First-principles data

crystal, symmetry, case, theory, theoretical smallest direct gap [eV]
Cu2ZnSiS3Se, Cm, "(010) surface, 3.7 Å film", HSE06, 3.317